Simulation summary

Within DFT-r2SCAN, the (100) surface of YB$_4$ (yttrium tetraboride) [P4/mbm] (14.2 Å film) is found to have a density of electronic states g(E) within roughly 0.2 eV on either side of the Fermi level of 0.211 states/eV per atom.
Within DFT-PBE, magnesium on the lithium site in Li$_2$RbH$_3$ [P$\bar{3}$m1] (12.5% Mg) is found to have a unit cell dimension a of 3.318 angstrom, a lattice parameter c of 8.564 angstrom, an average nearest-neighbor distance at the 6-coordinate dopant site of 2.077 angstrom and a per-atom volume change ΔV/V$_0$ of 0.314 %.